DFT results

When ordered PtS<sub>0.6</sub>Se<sub>1.2</sub>Te<sub>0.2</sub> (P3m1, #156) is calculated with vdW-DF2, the DOS within ~0.4 eV of E<sub>F</sub> is 0.269 states/eV per atom.
When K<sub>2</sub>AgCoH<sub>6</sub> (P-3m1, #164) is calculated with optB88-vdW, the average electron effective mass is 0.77 mₑ.
We ran HSE06 on a neutral Cu vacancy (site 3 of 3) in PtCu3 (C2/m) (32-atom cell) and found that its DOS within ~0.4 eV of E<sub>F</sub> is 0.205 states/eV per atom.
We ran r²SCAN+SOC on the (0 1 0) surface plane of Th<sub>2</sub>Al<sub>2</sub>C<sub>3</sub> (Pnnm, #58) (11.5 Å thick film) and found that its electron work function is 2.98 eV.